{"formula": "KMg4PAs2", "sg": "P4/mmm", "xc": "DFT-PBEsol", "remark": "doubtful", "me* [m0]": 0.39}
{"formula": "triclinic C14H14N4O4", "sg": "P-1, triclinic", "case": "(001) in-plane biaxial strain of +3%", "xc": "DD-r2SCANH", "theoretical band gap [eV]": 4.84}
{"formula": "CuZn2Ge", "sg": "P63/mmc", "case": "on the lattice of IrZn2Ge", "xc": "rMS-RPBEl", "DOS within ~0.2 eV of EF [states/eV per atom]": 0.313}
{"formula": "orthorhombic Ag2FeSc6", "sg": "Amm2, orthorhombic", "xc": "MACE-MPA-0 (machine-learned potential)", "remark": "doubtful", "heat of formation [eV atom⁻¹]": -0.15}
{"formula": "monoclinic HgAu2SiS3Se", "sg": "Cm, monoclinic", "xc": "hybrid DFT (HSE06)", "remark": "doubtful: it relaxed to a cell whose proportions differ from the given one's by over 8%", "heat of formation [eV atom⁻¹]": -0.26}
{"formula": "orthorhombic GaAlPt2NiTi", "sg": "Pmm2, orthorhombic", "case": "Pmm2 atomic arrangement with 50% mixed pairs", "xc": "hybrid DFT (HSE06)", "theoretical band gap [eV]": 0.00}
{"formula": "orthorhombic CuSbS", "sg": "Pmn21, orthorhombic", "case": "in the unit cell of CuSbSe", "xc": "DFT (LDA)", "theoretical band gap [eV]": 0.00}
{"formula": "Sc2Ti2BiSb", "sg": "I4mm", "xc": "DFT (r2SCAN)", "DOS within ~0.2 eV of EF [states/eV per atom]": 1.097}